1. BiScSb2Te6, nanosheet: HSE06 hybrid DFT (remark: doubtful: it includes the strain energy of another functional's geometry) energy of mixing from BiSbTe3 and ScSbTe3 as such sheets -6.804 meV/atom